Computed values

Within r²SCAN + harmonic transition-state theory, interstitial boron (B_i) diffusion in Ti2CN (space group I41/amd) (highest-D direction, (001) in-plane, exposed to B2H6 and H2 each at 1 bar, Henrian behavior and no compound precipitation assumed) (remark: not checked against measurements) is found to have a log10 P (permeability in atoms/m/s, T = 100 °C) of -37.6, a log10 P (permeability in atoms/m/s, T = 400 °C) of -8.6 and a log10 P (permeability in atoms/m/s, T = 800 °C) of 4.9.
Interstitial hydrogen (H_i) diffusion in Ta4N5 (space group I4/m) (tunnelling ignored, direction of most rapid transport, little anisotropy, exposed to 1 bar of H2 gas, dilute limit assumed, formation of compounds disregarded) was studied in PBEsol + harmonic transition-state theory on rescaled r²SCAN geometries and vibrations (remark: not checked against measurements), where its log10 P (permeability in atoms/m/s, T = 100 °C) equals -22.7, its log10 P (permeability in atoms/m/s, T = 400 °C) equals -3.8 and its log10 P (permeability in atoms/m/s, T = 800 °C) equals 4.9.
Within RPBE + harmonic transition-state theory on rescaled r²SCAN geometries and vibrations, interstitial phosphorus (P_i) diffusion in CoSi2 (space group Fm-3m) (lowest-energy state has P occupying a Co site with that Co displaced, partial pressures of PH3 and H2 both 1 bar, assuming dilute solution and no compound) (remark: not checked against measurements; reaching this path from the most stable site may cost more) is found to have a log10 P (permeability in atoms/m/s, T = 100 °C) of -25.8, a log10 P (permeability in atoms/m/s, T = 400 °C) of -3.9 and a log10 P (permeability in atoms/m/s, T = 800 °C) of 6.4.
Interstitial sulfur (S_i) diffusion in Ni3Si (space group Pm-3m) (S2 atmosphere at 1 bar, treated as a dilute solid solution with no compound precipitation) was studied in RPBE + harmonic transition-state theory on rescaled r²SCAN geometries and vibrations (remark: not checked against measurements; the small cell strains the interstitial, raising its energy; the small cell strains the saddle, raising its energy; one hop wasn't confirmed by a DFT saddle, so a barrier may be higher), where its log10 P (permeability in atoms/m/s, T = 100 °C) equals -32.8, its log10 P (permeability in atoms/m/s, T = 400 °C) equals -10.4 and its log10 P (permeability in atoms/m/s, T = 800 °C) equals 0.0.
Interstitial helium (He_i) diffusion in NiSi2 (space group Fm-3m) (via He–Si kick-out, He partial pressure 1 bar, dilute limit with compound formation ignored) was studied in PBEsol + harmonic transition-state theory on rescaled r²SCAN geometries and vibrations (remark: not checked against measurements; a lower path may have been missed), where its log10 P (permeability in atoms/m/s, T = 100 °C) equals -47.9, its log10 P (permeability in atoms/m/s, T = 400 °C) equals -19.1 and its log10 P (permeability in atoms/m/s, T = 800 °C) equals -5.7.
Within PBEsol + harmonic transition-state theory on rescaled r²SCAN geometries and vibrations, I migration by the interstitial mechanism in RuAl (space group Pm-3m) (at rest I takes a site of Al and pushes that atom out, under 1 bar of I2, as if the solution stayed dilute and no compound formed) (remark: not checked against measurements; the lowest interstitial has a host atom off its site, which may take a high barrier to reach; the small cell strains the interstitial, raising its energy; the small cell strains the saddle, raising its energy; reaching this path from the most stable site may cost more) is found to have a log10 P (permeability in atoms/m/s, T = 100 °C) of -111.8, a log10 P (permeability in atoms/m/s, T = 400 °C) of -54.1 and a log10 P (permeability in atoms/m/s, T = 800 °C) of -27.3.
Within r²SCAN+rVV10 + harmonic transition-state theory on rescaled r²SCAN geometries and vibrations, interstitial bromine (Br_i) diffusion in Cu (space group Fm-3m) (via kick-out of Cu by Br, p(Br2) = 1 bar, assuming the dilute limit and no compound formation) (remark: not checked against measurements; the small cell strains the interstitial, raising its energy; the small cell strains the saddle, raising its energy; one saddle of the network is mostly a move of host atoms, with an assumed prefactor; one hop wasn't confirmed by a DFT saddle, so a barrier may be higher) is found to have a log10 P (permeability in atoms/m/s, T = 100 °C) of -62.6, a log10 P (permeability in atoms/m/s, T = 400 °C) of -26.6 and a log10 P (permeability in atoms/m/s, T = 800 °C) of -9.9.
Within r²SCAN+rVV10 + harmonic transition-state theory on rescaled r²SCAN geometries and vibrations, interstitial iodine (I_i) diffusion in TaC (space group Fm-3m) (lowest-energy state has I occupying a C site with that C displaced, I2 partial pressure 1 bar, assuming dilute solution and no compound) (remark: not checked against measurements; the small cell strains the interstitial, raising its energy; the small cell strains the saddle, raising its energy; a lower path may have been missed) is found to have a log10 P (permeability in atoms/m/s, T = 100 °C) of -245.2, a log10 P (permeability in atoms/m/s, T = 400 °C) of -128.2 and a log10 P (permeability in atoms/m/s, T = 800 °C) of -73.9.
Within RPBE + harmonic transition-state theory, interstitial boron (B_i) diffusion in Fe (space group Im-3m) (FM, p(B2H6) = p(H2) = 1 bar, dilute limit assumed, compound formation neglected) (remark: this method missed its lab check on diffusivities; beyond the dilute limit, so only a formal value) is found to have a log10 P (permeability in atoms/m/s, T = 400 °C) of 17.6 and a log10 P (permeability in atoms/m/s, T = 800 °C) of 21.5.
Interstitial phosphorus (P_i) diffusion in TiAl3 (space group I4/mmm) (kick-out path with P replacing lattice Al, fastest axis [001], PH3 and H2 partial pressures of 1 bar each, dilute limit, compound formation neglected) was studied in r²SCAN + harmonic transition-state theory (remark: not checked against measurements), where its log10 P (permeability in atoms/m/s, T = 100 °C) equals -14.5, its log10 P (permeability in atoms/m/s, T = 400 °C) equals 2.6 and its log10 P (permeability in atoms/m/s, T = 800 °C) equals 10.6.
Within r²SCAN+rVV10 + harmonic transition-state theory on rescaled r²SCAN geometries and vibrations, C migration by the interstitial mechanism in WN (space group Pm-3m) (on the way C takes a site of N and pushes that atom out, under 1 bar each of CH4 and H2, as if the solution stayed dilute and no compound formed) (remark: not checked against measurements; a lower path may have been missed; reaching this path from the most stable site may cost more) is found to have a log10 P (permeability in atoms/m/s, T = 100 °C) of -63.0 and a log10 P (permeability in atoms/m/s, T = 400 °C) of -22.4.
Within r²SCAN + harmonic transition-state theory, interstitial chlorine (Cl_i) diffusion in Hf (space group P63/mmc) (parallel to the (001) plane, where diffusion is fastest, p(Cl2) = 1 bar, dilute limit, compound formation neglected) (remark: not checked against measurements; beyond the dilute limit, so only a formal value) is found to have a log10 P (permeability in atoms/m/s, T = 100 °C) of -0.2, a log10 P (permeability in atoms/m/s, T = 400 °C) of 7.8 and a log10 P (permeability in atoms/m/s, T = 800 °C) of 11.7.
Interstitial argon (Ar_i) diffusion in ScAl (space group Pm-3m) (at 1 bar Ar, assuming a dilute solution and no compound formation) was studied in PBEsol + harmonic transition-state theory on rescaled r²SCAN geometries and vibrations (remark: not checked against measurements; the whole cell distorts at a saddle, so it may depend much on the cell's size), where its log10 P (permeability in atoms/m/s, T = 100 °C) equals -89.2, its log10 P (permeability in atoms/m/s, T = 400 °C) equals -42.3 and its log10 P (permeability in atoms/m/s, T = 800 °C) equals -20.5.
Interstitial nitrogen (N_i) diffusion in Ti5Si3 (space group P63/mcm) (along [001], the fastest diffusion direction, p(NH3) = p(H2) = 1 bar, assuming a dilute solution and no compound formation) was studied in r²SCAN + harmonic transition-state theory (remark: not checked against measurements; beyond the dilute limit, so only a formal value), where its log10 P (permeability in atoms/m/s, T = 100 °C) equals 24.0, its log10 P (permeability in atoms/m/s, T = 400 °C) equals 23.6 and its log10 P (permeability in atoms/m/s, T = 800 °C) equals 23.6.
Interstitial fluorine (F_i) diffusion in Ti2AlN (space group P63/mmc) (highest-D direction, (001) in-plane, exposed to HF and H2 each at 1 bar, Henrian behavior and no compound precipitation assumed) was studied in r²SCAN + harmonic transition-state theory (remark: not checked against measurements; one saddle of the network is mostly a move of host atoms, with an assumed prefactor), where its log10 P (permeability in atoms/m/s, T = 100 °C) equals 0.4, its log10 P (permeability in atoms/m/s, T = 400 °C) equals 8.2 and its log10 P (permeability in atoms/m/s, T = 800 °C) equals 11.9.
Within PBEsol + harmonic transition-state theory on rescaled r²SCAN geometries and vibrations, interstitial oxygen (O_i) diffusion in ZrB2 (space group P6/mmm) (parallel to the (001) plane, where diffusion is fastest, p(O2) = 1 bar, dilute limit, compound formation neglected) (remark: not checked against measurements) is found to have a log10 P (permeability in atoms/m/s, T = 100 °C) of -14.9, a log10 P (permeability in atoms/m/s, T = 400 °C) of -0.4 and a log10 P (permeability in atoms/m/s, T = 800 °C) of 6.4.